{"formula": "Zr6Au2Cu", "sg": "C2/m", "case": "+1.2% shear strain between [010] and [100]", "xc": "PBE", "mean density of states in a window of roughly ±0.2 eV centred on EF [states/eV per atom]": 0.589, "elastic strain energy [meV per atom]": 0.496, "shearing stress [GPa]": 0.624}
{"formula": "cubic CsTlBr3", "sg": "Pm-3m", "case": "uniaxial strain ε = +3% along [110]", "xc": "PBE", "mean density of states in a window of roughly ±0.2 eV centred on EF [states/eV per atom]": 0.245, "elastic strain energy [meV per atom]": 1.671, "tension-positive uniaxial stress [GPa]": 0.464}